Within hybrid DFT (HSE06), SnGeZrF$_8$ (Cm, #8) (remark: doubtful: it includes the strain energy of another functional's geometry) is found to have an energy of mixing from Ge2ZrF8 and Sn2ZrF8 in the C2/m structure of -3.699 meV/atom.